Computed values

With r²SCAN, we obtain for V4O9Br (space group Cm) (middle pair) a net μ_spin per cell of 2 Bohr magnetons and a largest single-site spin moment (m_max) of 0.567 Bohr magnetons.
Calculations on a (1 1 0)-oriented surface of Ni₂Fe₃Mn (space group P4mm, tetragonal) (4.0-Å-thick slab) with PBEsol+DMFT yield a long-time d-shell moment in the paramagnet (maximum over sites) of 3.743 Bohr magnetons and a largest instantaneous d-shell magnetic moment of 3.855 Bohr magnetons.